First-principles data

When a 2D form of ordered Hf0.75Zr0.25S0.5SeTe0.5 is calculated with r2SCAN+rVV10, the EA is 4.9 eV.